{"compound": "wurtzite gallium nitride", "system": "N-on-Ga antisite, charge -2, spin 1, about C1 symmetry, nucleus: Ga with 4 N at 1.91 to 1.93 Å, 1.91 Å from the atom with the most spin", "method": "r2SCAN on HSE06 geometries", "remark": "the state is in doubt; the ground state is unsure; the isotropic part lacks core polarization; in a test radical the isotropic part was over 25% off the all-electron value", "Fermi contact term for ⁶⁹Ga [MHz]": 197, "axial hyperfine coupling constant b of ⁶⁹Ga (with A∥ = a + 2b) [MHz]": 15.7}